Simulation summary

Rb2ZnSnCl6 (P1); r2SCAN+rVV10; electron effective mass: 0.98 m₀
HfTiCSe (R3m, rhombohedral); r2SCAN; volume-normalised absorption cross-section of a small spherical particle in water over 400–700 nm: 13 μm²/μm³; volume-normalised absorption cross-section of a small spherical particle in water over 700–1350 nm: 5.9 μm²/μm³
NpTaO4 (P2/c); r2SCAN+U; ⟨V_Bader⟩(Np): 17.7 Å3; ⟨V_Bader⟩(Ta): 9.6 Å3; ⟨V_Bader⟩(O): 13.3 Å3
Bi2SbSe3 (P-3m1, trigonal), antimony-121 Mössbauer spectra; r2SCAN+rVV10; Sb isomer shift relative to InSb: -2.85 mm/s; Sb quadrupole coupling constant: 2.81 mm/s; main component Vzz of the EFG tensor at Sb: -6.40 ×10²¹ V/m²; electric field gradient asymmetry η at the antimony nucleus: 0.00
ordered Sr0.5Ca0.5CuAs (P-3m1, trigonal); r2SCAN; energy separation between the two highest valence bands: 0.00 eV
Ti10CoSnSb4 (I422), 119Sn Mössbauer spectrum; r2SCAN; Sn Mössbauer shift δ (w.r.t. CaSnO3 or SnO2): 1.62 mm/s; quadrupolar splitting for Sn: 0.03 mm/s; main component Vzz of the EFG tensor at Sn: -0.31 ×10²¹ V/m²; electric field gradient asymmetry η at the tin nucleus: 0.00
Na2CePuBr8 (P2/m, monoclinic); r2SCAN+U; unsigned on-site spin magnetic moment (Ce, w/ SOC): 0.98 μB; unsigned on-site spin magnetic moment (Pu, w/ SOC): 4.63 μB
Y2Pt5Cu2Au (P4/mbm, tetragonal); r2SCAN; spectral reflectance R(λ) at 450 nm: 56 %; spectral reflectance R(λ) at 550 nm: 57 %; spectral reflectance R(λ) at 633 nm: 59 %; spectral reflectance R(λ) at 650 nm: 60 %